Calculated properties

According to HSE06, MgSiTeO6 in P-31c has a calculated min. direct gap of 5.36 eV, a calculated E_g^SOC of 5.22 eV and a calculated minimum direct band gap with spin-orbit coupling of 5.36 eV.
At the HSE06 level, Li₂CaTa₂O₇ in Pnma shows a calculated min. direct gap of 4.56 eV, a calculated E_g^SOC of 4.53 eV and a calculated minimum direct band gap with spin-orbit coupling of 4.55 eV.
According to HSE06, AlS in R-3m has a calculated min. direct gap of 3.26 eV and a calculated E_g^SOC of 2.12 eV.
According to HSE06, kalsilite (KAlSiO₄) in P6₃ has a calculated min. direct gap of 6.43 eV and a calculated E_g^SOC of 6.34 eV.
At the HSE06 level, TlCuMnCl₅ in C2/c shows a calculated min. direct gap of 1.30 eV and a calculated E_g^SOC of 1.16 eV.
At the r²SCAN level, RaPtPoO₆ in P312 shows a calculated min. direct gap of 1.63 eV and a calculated E_g^SOC of 1.22 eV.
According to HSE06, PrTbH₂I₄ in P6̄m2 (remark: 4f levels left out) has a calculated min. direct gap of 3.75 eV, a calculated E_g^SOC of 3.39 eV and a calculated minimum direct band gap with spin-orbit coupling of 3.64 eV.
According to r2SCAN+rVV10, DyHCl₂ in P6₃/mmc (remark: 4f levels left out) has a calculated min. direct gap of 4.72 eV.
At the HSE06 level, RbPuCl₅ in C2/c shows a calculated min. direct gap of 2.49 eV.
According to HSE06, KNa₃Br₄ in Cmmm has a calculated min. direct gap of 5.40 eV, a calculated E_g^SOC of 5.22 eV and a calculated minimum direct band gap with spin-orbit coupling of 5.22 eV.
According to HSE06, BaAuUTe₃ in Cmcm has a calculated min. direct gap of 0.73 eV.
At the HSE06 level, Sr₅PoSe₄ in I4/m shows a calculated min. direct gap of 3.03 eV, a calculated E_g^SOC of 2.36 eV and a calculated minimum direct band gap with spin-orbit coupling of 2.59 eV.
At the HSE06 level, potassium dimolybdate (K₂Mo₂O₇) in P1̄ shows a calculated min. direct gap of 4.87 eV and a calculated E_g^SOC of 4.86 eV.
According to HSE06, C₁₄H₁₄CoO₇ in C2/c has a calculated min. direct gap of 3.76 eV.
According to HSE06, Cs₃CeU₂S₆ in C2/m has a calculated min. direct gap of 0.88 eV.
According to HSE06, SrAg₂SiSe₂S₂ in C2 has a calculated min. direct gap of 1.78 eV and a calculated E_g^SOC of 1.35 eV.
At the HSE06 level, NbOF3 in P42/mnm shows a calculated min. direct gap of 5.06 eV and a calculated E_g^SOC of 4.89 eV.
According to HSE06, CsTl₂IF₂ in P2₁/m has a calculated min. direct gap of 3.96 eV, a calculated E_g^SOC of 3.57 eV and a calculated minimum direct band gap with spin-orbit coupling of 3.64 eV.
According to r²SCAN, Ba4SmRu3O12 in Cm (remark: 4f levels left out) has a calculated min. direct gap of 0.45 eV.
According to r2SCAN+rVV10, K2SmTmTe4 in P2/m (remark: 4f levels left out) has a calculated min. direct gap of 1.52 eV, a calculated E_g^SOC of 1.21 eV and a calculated minimum direct band gap with spin-orbit coupling of 1.21 eV.
At the r2SCAN+rVV10 level, Rb₄Cu₂SbP in Amm2 shows a calculated min. direct gap of 1.32 eV and a calculated E_g^SOC of 1.31 eV.
According to HSE06, SrRuF₆ in P1̄ has a calculated min. direct gap of 2.54 eV.
According to r²SCAN, Ag₂ZrS₃ in Cc has a calculated min. direct gap of 1.15 eV.
According to HSE06, Rb₃SmSc₂Te₆ in C2/m (remark: 4f levels left out) has a calculated min. direct gap of 2.43 eV.